At the level of a mean-field microkinetic model on r2SCAN+rVV10//rev-vdW-DF2 (worse than guessing on published processes), the thermal RuAl ALD sequence RuCl4/purge/Al(CH3CH(CH2)CH3)3/purge on Al/Ru-terminated RuAl(110) (doses: 10 Pa for 2 s then 100 Pa for 10 s, with 5 s purges) (remark: this model missed its lab check; growth from the precursor alone may be false; the precursor may be bound too weakly, as this method favours another spin; the slab's lower magnetic state isn't used; self-limited growth, with solid C favoured; the amount may depend on the film's assumed reach) shows a net Al growth per cycle (300 °C) of 15 atoms/nm² and a net Ru growth per cycle (300 °C) of 14 atoms/nm². At the level of a mean-field microkinetic model on r2SCAN+rVV10//rev-vdW-DF2 (worse than guessing on published processes), the three-step Ni(CH2CHCH2)2/Al(N(CH3)2)3/H2 thermal ALD process for NiAl on Al-terminated NiAl(100) (doses: 10 Pa for 2 s then 100 Pa for 10 s then 100 Pa for 10 s, with 5 s purges) (remark: this model missed its lab check; growth from the precursor alone may be false; the model has no sink for the precursor's carbon, so any that stays limits growth; no growth of NiAl, with solid C favoured; that may be false, as this functional puts deposition too far uphill) shows a net Al growth per cycle (100 °C) of 0.00 atoms/nm², a net Ni growth per cycle (100 °C) of 0.00 atoms/nm², a net Al growth per cycle (200 °C) of 0.00 atoms/nm² and a net Ni growth per cycle (200 °C) of 0.00 atoms/nm². At the level of a mean-field microkinetic model on RPBE//rev-vdW-DF2 (worse than guessing on published processes), thermal ALD of Ni2Al3 on Al-terminated Ni2Al3(10-11) from Ni(dmap)2, then Al(CH3)3, then H2 (doses: 10 Pa for 2 s then 100 Pa for 10 s then 100 Pa for 10 s, with 5 s purges, dmap: 1-dimethylamino-2-propoxide) (remark: this model missed its lab check; growth from the precursor alone may be false; the precursor already loosens a ligand as it lands; the model has no sink for the precursor's carbon, so any that stays limits growth; saturation is unsure, as dense layers rebuild the surface; unlimited, CVD-like growth from an endless supply of gas, off the film's composition, with solid C favoured; the co-reactant alone keeps depositing its own metal) shows a net Al growth per cycle (400 °C) of 26 atoms/nm² and a net Ni growth per cycle (400 °C) of 2.0 atoms/nm².